Calculated properties

Crystal & Space group & Case & Functional & Remark & Site spin magnetisation (Voronoi-cell integration) [electrons] & s-projected spin magnetization within the atom's PAW sphere [electrons] & Local p-channel spin population (PAW-sphere projection) [electrons] & d-projected spin magnetization within the atom's PAW sphere [electrons] \\
\hline
diamond cubic Si & Fd-3m & interstitial F next to interstitial O, charge 0, spin 1/2, about Cs symmetry, nucleus: Si with 4 Si at 2.31 to 2.37 Å and 1 F at 2.49 Å, 2.33 Å from the atom with the most spin & HSE06 & this charge is never the stable one & 0.027 & 0.006 & 0.005 & 0.002 \\